Computed values

- rhombohedral TiSc2CaO6 [R3, No. 146]: PBEsol lowest optical-branch frequency at the BZ center (negative for an imaginary mode) 162.4 cm⁻¹, average ε∞ 4.915, directionally averaged long-wavelength refractive index 2.217, refractive index difference ne − no -0.083
- orthorhombic CuPdScY [Amm2, No. 38]: PBEsol incompressibility 89 GPa
- MgZr2Ta [Cmmm]: HSE12s (remark: doubtful: it relaxed to a cell whose proportions differ from the given one's by over 8%) calculated energy gap 0.00 eV
- rhombohedral NbBiSr2O6 [R-3, No. 148]: SCAN hole effective mass (harmonic mean over directions) 0.432 mₑ